[r2SCAN meta-GGA] Nb4FeSi [P4/mcc], (100) surface, ending in Si over Nb and, on the other side, ending in Nb over Nb and Fe: mean surface energy = 2.67 J/m², mean tensile surface stress averaged over directions = 0.7 N/m
[r2SCAN meta-GGA] Y4RhAl(1 1 0) surface [No. 216], terminated by Y6Rh2Al2 over Al and, on the other side, terminated by Al over 4 Y: mean surface energy = 1.25 J/m², mean tensile surface stress averaged over directions = 0.9 N/m